Simulation summary

L10 TiAl(101) / 7.2 F atoms per nm² / L10 TiAl(101) junction, listed from the bottom up, close-packed rows parallel, the two leads aligned; DFT (r2SCAN) (remark: this method missed its lab check; an idealized interface; the parted faces rebuild; a lower electronic state may exist); smallest work of separation among the possible fracture planes: 1.38 J m-2